DFT results

CaCu2SiSe4 (No. 121) (with the lattice vectors of CaCu2SiS4) was studied in DFT (r2SCAN), where its lowest optical phonon frequency at Γ (imaginary shown as negative) equals -52.90 1/cm, its mean high-frequency relative permittivity equals 7.414 and its n∞ (orientational average) equals 2.723.
As2O2Se (No. 139) was studied in DFT-PBEsol, where its lowest optical phonon frequency at Γ (imaginary shown as negative) equals -185.4 1/cm.
Au2InGaO4 (Pnnm) was studied in PET-MAD-S 1.6+D3(BJ) (machine-learned potential), where its lowest optical phonon frequency at Γ (imaginary shown as negative) equals 35.02 1/cm, its orientation-averaged phonon thermal conductivity at 300 K equals 14.20 W/m·K and its isotropic average of the lattice thermal conductivity tensor at 300 K in the absence of isotopic disorder equals 14.22 W/m·K.
Within hybrid DFT (HSE06), LaRuRhAs2 (No. 119) is found to have a lowest optical phonon frequency at Γ (imaginary shown as negative) of 86.81 1/cm.